At the r²SCAN level, Bi4CuCoO8 [P-4] shows a volume per atom of 15 Å^3/atom. At the r²SCAN level, KVO2 [Pna2_1] shows a volume per atom of 16 Å^3/atom. According to GGA-PBE, Bi2BrCl5 [P1] has a total magnetic moment per atom of 0.0 μB/atom. At the r2SCAN+rVV10 level, Hg4B6O11 [C2] shows a total magnetic moment per atom of 0.0 μB/atom. At the r2SCAN+rVV10 level, Bi2Ge7Te10 [R3m] shows a total magnetic moment per atom of 0.0 μB/atom. According to r²SCAN, Ba2Pd2Pb [P4/mbm] has a total magnetic moment per atom of 0.0 μB/atom. At the HSE06 with spin-orbit coupling level, LiBa2NpO6 [Fm-3m] shows a bandgap calculated using HSE06 with SOC of 2.61 eV, a VBM spin splitting (HSE06) of 0.000 meV, a Rashba spin-orbit coupling parameter at the top of the valence band in HSE06 of 0.00 eV Å, a CBM spin splitting (HSE06) of 0.000 meV, a HSE06 conduction-band-edge Rashba constant of 0.00 eV Å and a valence-band-edge valley splitting calculated with HSE06 of 0.000 meV. According to HSE06, K2NaRhF6 [Cc] has a calculated direct band gap of 4.63 eV.